Calculated properties

| crystal | symmetry | case | method | remark | result | measured |
|---|---|---|---|---|---|---|
| Li2CuSb | #216 | temperature: 600, bands: hse06, carriers: holes, doping: 19 | AMSET without the carriers' screening of phonons (r2SCAN's bands fitted to HSE06's, with spin-orbit coupling) | - | AMSET thermopower at 600 K for 10¹⁹ cm⁻³ hole doping 286 uV/K; AMSET-calculated p-type power factor maximized over carrier concentration at 600 K 37.0 μW/(cm K²); maximum p-type power factor along the best axis at 600 K from AMSET 37.0 μW/(cm K²); best-to-worst-axis S²σ ratio at 600 K from AMSET, at the hole concentration that maximises the best-axis S²σ 1.0; dimensionless figure of merit at 600 K, optimized over hole concentration, for an assumed phonon thermal conductivity 0.88 | - |
| Mg4NiSb | #64 | - | r²SCAN | - | modulus of elasticity in shear 17 GPa; Young's modulus 45 GPa | - |
| YMg4Zr3 | #229 | - | r²SCAN | the magnetic order is undecided | net spin moment 0.01 Bohr magnetons per atom | - |
| CaLaMg2Au3Te2 | #129 | - | r²SCAN | - | modulus of elasticity in shear 19 GPa; Young's modulus 52 GPa | - |
| Sr2AlRhO6 | Fm-3m | wavelength: 555, thickness: 200 | GGA-PBEsol | - | minimum ħω_p over polarizations 1.17 eV; median-to-maximum ratio of the plasma frequencies along the three principal axes 1; transparency bandwidth above the lowest plasmon energy 0.23 eV; optical reflectance for 555 nm light 11 %; LSPR quality factor −ε′/ε″ (λ = 555 nm) 0.00; L* colour parameter 39 | - |
| Li2PtIn | P4/nmm | - | r²SCAN | - | width of the photon-energy interval showing hyperbolic behaviour 0.00 eV; metric chroma (C*) 10; L* colour parameter 85; CIELAB a* 0.00; b* value 10; minimum ħω_p over polarizations 3.98 eV | - |
| Sr2PaP3 | #12 | - | r²SCAN | - | computed minimum direct band gap 1.20 eV | - |
| Be5Al6O14 | P21 | - | HSE | - | computed minimum direct band gap 6.98 eV | - |
| Sr3Ta2O8 | #15 | - | HSE | - | computed minimum direct band gap 5.62 eV; computed Eg (with SOC) 5.60 eV | - |
| CsSrAsO3 | #14 | - | r²SCAN | - | volume per atom 21.5 Å³/atom | - |
| TiMoN2 | #166 | - | r²SCAN | - | compression modulus 325 GPa | - |
| WNiB | Pnma | - | GGA-PBEsol | - | formation energy -0.42 eV per atom | - |
| Cs2AgSbTe4 | #70 | - | r²SCAN | - | volume per atom 42.4 Å³/atom | - |
| CaCoGe | #129 | - | r²SCAN | - | max. atomic moment 1.29 μB; spontaneous magnetization 0.00 T; abs((N_↑ − N_↓)/(N_↑ + N_↓)) at EF 0.00 %; energy of the lowest non-ferromagnetic order relative to the ferromagnetic state -53 meV per magnetic atom | - |
| MgIn2Te4 | #82 | - | r2SCAN+rVV10 | - | calculated density 5.15 g/cc; energy relative to competing phases -11 meV/atom; E_coh per atom 3.05 eV per atom | MgIn2Te4 (β-Cu2HgI4 type, I-42m): density = 5.39 g/cm³ |
| Be4Si11H21 | #2 | - | HSE | - | computed energy band gap 3.05 eV | - |
| SrLa2Si2S2 | R-3m | (10-17) surface | GGA-PBEsol | - | vacuum work function 2.85 eV | - |
| BaCaTaN3 | #14 | - | HSE | - | computed energy band gap 3.38 eV | - |
| B2 W0.5Mo0.5 | - | - | r2SCAN, from the optical spectrum | - | Drude plasma energy ħω_p 7.17 eV | - |
| Ba2Fe4OS5 | #26 | gap: HSE06, wavelength: 193, period: 100, width: 30, height: 150 | r2SCAN with the gap of HSE06, with independent particles | - | thin-film refractive index (n) at λ = 193 nm 2.26; k (film, λ = 193 nm) 1.18 | - |
| Ca3Ta2O8 | #88 | - | r²SCAN | - | calculated density 5.93 g/cc; energy relative to competing phases 25 meV/atom; E_coh per atom 6.76 eV per atom | - |
| V3MoN4 | #115 | - | r²SCAN | - | calculated density 6.82 g/cc; energy relative to competing phases 194 meV/atom; E_coh per atom 5.82 eV per atom; density of states at the Fermi level 0.77 per eV per atom | - |
| ZrCdTl6 | P4/mmm | - | r²SCAN | - | volume per atom 26.6 Å³/atom | - |
| Sc5O7 | #12 | - | r2SCAN, for the best-conducting or the mean polarisation | - | lowest plasmon energy (best-conducting or mean polarization) 1.56 eV | - |